Calculated properties

| crystal | symmetry | case | functional | remark | formation enthalpy [eV] | observed |
|---|---|---|---|---|---|---|
| Mo2S3Se | P3m1 | neutral Se interstitial, 24-atom cell, from the pure elements | PBE+D3(BJ) | - | 3.38 | - |
| NiTi2 | Fm-3m | neutral Ti-on-Ni antisite, 24-atom cell, Ni-rich | DFT-PBEsol | - | 2.45 | - |
| YTiGe | P4/nmm | neutral Y vacancy, 24-atom cell, from the pure elements | PET-OMat-S (machine-learned potential) | - | 3.13 | - |
| BP | I-4m2 | neutral P-on-B antisite, under +1.5% of biaxial strain in the (001) plane, 32-atom cell, B-rich | DFT-PBE | - | 4.20 | - |
| trigonal ordered InP₀.₅Sb₀.₅ | P3m1, #156 | Vac_In (q = 0) (next to 1 P and 3 Sb), supercell size: 36 atoms, reference: pure elements | DFT (r2SCAN) | - | 2.29 | - |
| tetragonal zinc telluride | I4̄m2, #119 | Zn_Te (q = 0), 32-atom supercell at +1.2% equibiaxial strain parallel to (001), Te-rich growth conditions | PBEsol+D3 | doubtful: it includes the strain energy of another functional's geometry | 4.77 | - |
| orthorhombic ordered In₀.₂₅Ga₀.₅Al₀.₂₅Sb | Pmm2, #25 | In_Ga (q = 0) (site 2 of 2), supercell size: 32 atoms, reference: pure elements | DFT-PBEsol | - | 0.13 | - |
| trigonal ordered Ga₀.₂₅Al₀.₇₅N | P3m1, #156 | Vac_Al (q = 0) (site 1 of 3), referenced to the elemental phases, 32 atoms per supercell, biaxial ε∥ = +3% in (0001) | SevenNet-l3i5 (machine-learned potential) | - | 8.92 | - |
| Nb2Si3C5 | Cm | neutral Si vacancy (site 2 of 2), 30-atom cell, from the pure elements | PET-OMat-S (machine-learned potential) | - | 2.20 | - |
| rhombohedral ordered Ge₀.₇₅Si₀.₂₅ | R3̄m, #166 | Ge_Si (q = 0), Ge-rich limit, 32-atom supercell under +1% (0001) biaxial strain ({111} of the parent cubic lattice) | PET-OMat-S (machine-learned potential) | - | 0.00 | - |
| B1 lead selenide | - | Pb_Se (q = 0), 32-atom cell, Se-rich growth conditions | DFT-PBE | doubtful | 3.75 | - |
| rhombohedral ordered CdS₀.₅Se₀.₂₅Te₀.₂₅ | R3m, #160 | Se_S (q = 0) (site 2 of 2), supercell size: 32 atoms, reference: pure elements | DFT-PBEsol | - | 0.10 | - |
| trigonal ScAgGe | P31m, #157 | Scᵢ (q = 0), supercell size: 27 atoms, reference: pure elements | PET-OMAD-S (machine-learned potential) | doubtful: a label or description may not fit the structure that was computed | 2.88 | - |
| rutile-type iridium oxide | - | Oᵢ (q = 0), 24-atom cell, Ir-rich growth conditions | PW91 | doubtful: it includes the strain energy of another functional's geometry | 4.97 | - |
| cubic hafnium silicate | F4̄3m, #216 | Vac_O (q = 0), supercell size: 24 atoms, reference: pure elements | DFT-PBEsol | doubtful | 6.08 | - |
| W2C | Pbcn | neutral C interstitial, 24-atom cell, W-rich | DFT (r2SCAN) | doubtful: it includes the strain energy of another functional's geometry | 1.90 | - |
| C14 zirconium dialuminide | P6₃/mmc, #194 | Vac_Zr (q = 0), 36-atom cell, Al-rich growth conditions | DFT (r2SCAN) | doubtful: the reference from which the result counts may be unsound | 1.34 | - |
| trigonal ordered CrSe₀.₅Te₀.₅ | P3̄m1, #164 | Te_Se (q = 0), supercell size: 32 atoms, reference: pure elements | PET-OMat-S (machine-learned potential) | - | 0.45 | - |
| tetragonal ordered RbCaAs₀.₅Sb₀.₅ | P4mm, #99 | Rbᵢ (q = 0), referenced to the elemental phases, 24 atoms per supercell, biaxial ε∥ = +1.5% in (001) | DFT-PBEsol | - | 1.22 | - |
| hexagonal diamond silicon | P6₃/mmc, #194 | Vac_Si (q = 0), supercell size: 48 atoms, reference: pure elements | DFT-PBEsol | - | 3.43 | Si (Fd-3m): vacancy formation energy = 3.6 eV (error 0.2 eV) |
| orthorhombic NbW₂MoSe₈ | Pmm2, #25 | Moᵢ (q = 0), supercell size: 24 atoms, reference: pure elements | DFT-PBE | doubtful: it includes the strain energy of another functional's geometry | 2.12 | - |
| trigonal Sn₂GeSe₆ | P3̄1m, #162 | Sn_Se (q = 0), supercell size: 27 atoms, reference: pure elements | rev-vdW-DF2 | doubtful | -0.13 | - |
| Sb4S3Te3 | P-1 | neutral S-on-Sb antisite (site 2 of 2), 30-atom cell, from the pure elements | DFT (LDA) | - | 1.19 | - |
| tetragonal BaZnPF | P4/nmm, #129 | P_Zn (q = 0), supercell size: 32 atoms, reference: pure elements | DFT-PBE | doubtful | 2.28 | - |
| trigonal Si₂CGe | P3m1, #156 | C_Si (q = 0) (3-fold site), supercell size: 36 atoms, reference: pure elements | r2SCAN+rVV10 | doubtful: it includes the strain energy of another functional's geometry | 5.37 | - |
| hcp zirconium | - | Vac_Zr (q = 0), supercell size: 36 atoms, reference: pure elements | TPSS | doubtful: it includes the strain energy of another functional's geometry | 2.45 | Zr (β (bcc), Im-3m): vacancy formation energy = 1.75 eV |
| monoclinic Na₂LiRh₃O₆ | C2/m, #12 | Rh_Na (q = 0), supercell size: 36 atoms, reference: pure elements | DFT-PBE | - | 5.03 | - |
| orthorhombic InGaAl₄P₆ | C222, #21 | Vac_P (q = 0) (next to 4 Al), supercell size: 24 atoms, reference: pure elements | rSCAN | doubtful: it includes the strain energy of another functional's geometry | 4.56 | - |
| AlBAs2 | P-4m2 | neutral B vacancy, 32-atom cell, from the pure elements | PBE+D3(BJ) | doubtful: it includes the strain energy of another functional's geometry | 1.21 | - |
| gallium selenide | - | Vac_Se (q = 0) in a sheet, 36-atom cell, Se-rich growth conditions | MACE-MPA-0+D3(BJ) (machine-learned potential) | - | 2.64 | - |
| WTiO4 | P-421m | neutral W vacancy, 24-atom cell, from the pure elements | PET-OMAD-S (machine-learned potential) | - | 1.27 | - |
| monoclinic ordered Cd₀.₄Zn₀.₆S₀.₈Se₀.₂ | Cm, #8 | Vac_S (q = 0) (next to 1 Cd and 3 Zn), supercell size: 30 atoms, reference: pure elements | vdW-DF | doubtful: it includes the strain energy of another functional's geometry | 3.17 | - |